Within PBEsol+U, a two-dimensional crystal of Ni1 O6 V2 (in-plane strain: +1%, biaxial) is found to have a net spin moment of 0.22 μB per atom.

monoclinic Bi2 Cr1 Ni1 O6 (C2/c, No. 15) was studied in PBE+U, where its net spin moment equals 0.40 μB per atom.

orthorhombic B4 Mn1 V1 (Pmmm, No. 47) (under biaxial strain of -1.2% in the (100) plane) was studied in DFT-PBE, where its net spin moment equals 0.26 μB per atom.

monoclinic Cl2 Mn1 (C2/m, No. 12) was studied in rSCAN, where its net spin moment equals 0.00 μB per atom.

Within DFT-PBEsol, cubic Co (Fm-3m, No. 225) is found to have a net spin moment of 1.58 μB per atom. Measurements on Co (Fm-3m) find a saturation moment per atom of 1.7 μB (fcc, bulk phase value).

NiPd (P-6m2) was studied in DFT-PBE, where its net spin moment equals 0.54 μB per atom.

Within SCAN, R-phase BiFeO3 (remark: not the ground state) is found to have a net spin moment of 1.00 μB per atom. In the lab, BiFeO3 (perovskite) shows a saturation moment per atom of 0.01 μB (in a saturating field, 5 K, weak ferromagnetism of canted antiferromagnet, epitaxial film, SQUID magnetometry).

Within DFT (r2SCAN), Li3Mn4NiO8 (C2/m) is found to have a net spin moment of 0.19 μB per atom.

Within PBE+U, monoclinic Co2 K2 O6 Zr1 (C2/m, No. 12) is found to have a net spin moment of 0.00 μB per atom.

tetragonal B2 Ni2 O6 Sr1 (I4/mcm, No. 140) was studied in PBE+U, where its net spin moment equals 0.00 μB per atom.

rhombohedral Ir1 Li8 O6 (R-3, No. 148) (at 2.5 gigapascals) was studied in DFT-PBEsol, where its net spin moment equals 0.07 μB per atom.

trigonal Ag1 Ir3 Ni2 (P3m1, No. 156) (constrained to the RuIr3Ni2 lattice) was studied in DFT (r2SCAN), where its net spin moment equals 0.31 μB per atom.